Computed values

ZnTeSeO5 in Cc, no. 9 was studied in r2SCAN+rVV10, where its formation energy per atom equals -1.15 eV per atom.
Within DFT (PBEsol), IrLi2H3 in Immm, no. 71 is found to have a formation energy per atom of -0.38 eV per atom.